Formula & Space group & System & Method & Remark & Result \\
\hline
Ti$_2$InN$_3$ & No. 164 & (10-10) surface, d$_{slab}$ = 10.6 Å & PBEsol & - & mean NN distance 1.984 Å; geometric slab thickness excluding atomic radii 10.16 Å; closest atom–atom distance 1.791 Å \\
ordered Sn$_{0.5}$Ge$_{0.5}$Se & No. 26 & two-dimensional structure, 1 layer thick & rev-vdW-DF2 & - & mean NN distance 2.625 Å; z$_{max}$ − z$_{min}$ of the atomic positions 2.703 Å; lattice parameter a 4.090 Å; length of lattice vector b 4.396 Å \\
ZrTiN$_2$Cl$_2$ & No. 10 & two-dimensional structure, 2 monolayers & PBE+D3(BJ) & - & mean NN distance 2.230 Å; z$_{max}$ − z$_{min}$ of the atomic positions 15.26 Å; average interlayer spacing 9.120 Å \\
alpha-titanium tribromide & - & two-dimensional structure, 1 layer thick & PBE+D3(BJ) & - & mean NN distance 2.574 Å; z$_{max}$ − z$_{min}$ of the atomic positions 3.027 Å; lattice parameter a 6.312 Å \\
Ru$_2$Cu$_3$Al$_5$ & No. 12 & (100) surface, d$_{slab}$ = 18.2 Å & PBEsol & - & mean NN distance 2.484 Å; geometric slab thickness excluding atomic radii 16.97 Å; closest atom–atom distance 2.383 Å \\
LiNi2Sn & Fm-3m & (110) surface, 8.5 Å film & PBE & - & mean NN distance 2.528 Å; geometric slab thickness excluding atomic radii 6.966 Å; closest atom–atom distance 2.428 Å \\
GeSc$_2$Se$_2$Te$_2$ & No. 44 & (010) surface, d$_{slab}$ = 8.5 Å & PBEsol & - & mean NN distance 2.658 Å; geometric slab thickness excluding atomic radii 6.253 Å; closest atom–atom distance 2.580 Å \\
zinc-blende GaSb & F-43m & (110) surface, 8.8 Å film & PBE & - & mean NN distance 2.677 Å; geometric slab thickness excluding atomic radii 7.158 Å; closest atom–atom distance 2.664 Å \\
ZnSiPAs & No. 160 & (11-20) surface, d$_{slab}$ = 9.7 Å & PBE & - & mean NN distance 2.331 Å; geometric slab thickness excluding atomic radii 8.755 Å; closest atom–atom distance 2.246 Å \\
eta-AuSn$_4$ & No. 68 & (001) surface, d$_{slab}$ = 9.8 Å & PBEsol & - & mean NN distance 2.776 Å; geometric slab thickness excluding atomic radii 8.729 Å; closest atom–atom distance 2.725 Å \\
AcN & P63mc & (10-10) surface, 7.3 Å film & r2SCAN & - & mean NN distance 2.385 Å; geometric slab thickness excluding atomic radii 5.013 Å; closest atom–atom distance 2.296 Å \\
copper(II) selenide & No. 129 & two-dimensional structure, 3 monolayers & r2SCAN+D3(BJ) & - & mean NN distance 2.410 Å; z$_{max}$ − z$_{min}$ of the atomic positions 13.89 Å; average interlayer spacing 5.401 Å \\
B2 PtAl & No. 221 & (110) surface, d$_{slab}$ = 10.9 Å & PBE & - & mean NN distance 2.606 Å; geometric slab thickness excluding atomic radii 8.822 Å; closest atom–atom distance 2.553 Å \\
θ-CuGa$_2$ & - & (001) surface, d$_{slab}$ = 11.5 Å & PBEsol & - & mean NN distance 2.588 Å; geometric slab thickness excluding atomic radii 9.365 Å; closest atom–atom distance 2.531 Å \\
WCu & No. 123 & (110) surface, d$_{slab}$ = 14.9 Å & PBE & - & mean NN distance 2.600 Å; geometric slab thickness excluding atomic radii 12.99 Å; closest atom–atom distance 2.551 Å \\
Mo3TlTe3 & P63/m & (0001) surface, 9.2 Å film & PBE & - & mean NN distance 2.794 Å; geometric slab thickness excluding atomic radii 7.145 Å; closest atom–atom distance 2.434 Å \\
GeSb2STe3 & R3m & sheet, 1 layer & rev-vdW-DF2 & - & mean NN distance 2.887 Å; z$_{max}$ − z$_{min}$ of the atomic positions 10.93 Å; lattice parameter a 4.147 Å \\
sodium yttrium fluoride & No. 166 & (11-20) surface, d$_{slab}$ = 7.7 Å & LDA & - & mean NN distance 2.158 Å; geometric slab thickness excluding atomic radii 5.874 Å; closest atom–atom distance 2.087 Å \\
rocksalt barium sulfide & - & (110) surface, d$_{slab}$ = 6.8 Å & PBEsol & - & mean NN distance 3.102 Å; geometric slab thickness excluding atomic radii 4.314 Å; closest atom–atom distance 3.091 Å \\
CrSn$_2$ & No. 180 & (0001) surface, d$_{slab}$ = 7.4 Å & PBEsol & - & mean NN distance 2.818 Å; geometric slab thickness excluding atomic radii 5.259 Å; closest atom–atom distance 2.709 Å \\
TiSnO$_4$ & No. 31 & (100) surface, d$_{slab}$ = 9.2 Å & PBEsol & - & mean NN distance 1.890 Å; geometric slab thickness excluding atomic radii 8.271 Å; closest atom–atom distance 1.778 Å \\
TaWO4 & Cmmm & (010) surface, 3.6 Å film & PBE & - & mean NN distance 1.983 Å; geometric slab thickness excluding atomic radii 2.658 Å; closest atom–atom distance 1.926 Å \\
NiAs-type chromium monotelluride & No. 194 & (10-10) surface, d$_{slab}$ = 7.0 Å & PBEsol & - & mean NN distance 2.741 Å; geometric slab thickness excluding atomic radii 5.877 Å; closest atom–atom distance 2.735 Å \\
CuAl$_6$ & No. 12 & (100) surface, d$_{slab}$ = 11.2 Å & PBEsol & - & mean NN distance 2.655 Å; geometric slab thickness excluding atomic radii 9.636 Å; closest atom–atom distance 2.597 Å \\
Li2PdGa & F-43m & (110) surface, 12.8 Å film & PBEsol & - & mean NN distance 2.544 Å; geometric slab thickness excluding atomic radii 11.25 Å; closest atom–atom distance 2.476 Å \\
NiAs-type PtSb & - & (10-10) surface, d$_{slab}$ = 7.3 Å & PBE & - & mean NN distance 2.732 Å; geometric slab thickness excluding atomic radii 5.785 Å; closest atom–atom distance 2.714 Å \\
Fe2Ni3 & - & (100) film, about 7 Å thick ({211} on the underlying cubic axes), with Pd for the outermost Fe & PBEsol & - & mean NN distance 2.424 Å; z$_{max}$ − z$_{min}$ of the atomic positions 6.554 Å; d$_{NN}$ between a substituted site and the rest of the film 2.539 Å \\
chromium monosilicide & No. 198 & (001) surface, d$_{slab}$ = 6.8 Å & PBEsol & doubtful & mean NN distance 2.300 Å; geometric slab thickness excluding atomic radii 5.395 Å; closest atom–atom distance 2.185 Å \\
K2S3 & Cmc21 & (100) surface, 14.3 Å film & PBEsol & - & mean NN distance 2.496 Å; geometric slab thickness excluding atomic radii 13.88 Å; closest atom–atom distance 2.061 Å \\
PtTe & No. 166 & (10-11) surface, d$_{slab}$ = 6.8 Å & PBEsol & - & mean NN distance 2.588 Å; geometric slab thickness excluding atomic radii 4.903 Å; closest atom–atom distance 2.549 Å \\
TiGePTe$_2$ & No. 160 & two-dimensional structure, 2 monolayers & PBE+D3(BJ) & - & mean NN distance 2.652 Å; z$_{max}$ − z$_{min}$ of the atomic positions 16.84 Å; average interlayer spacing 9.970 Å \\
γ′-Ni$_3$Ga & - & (111) surface, d$_{slab}$ = 4.1 Å & PBEsol & - & mean NN distance 2.420 Å; geometric slab thickness excluding atomic radii 2.329 Å; closest atom–atom distance 2.392 Å \\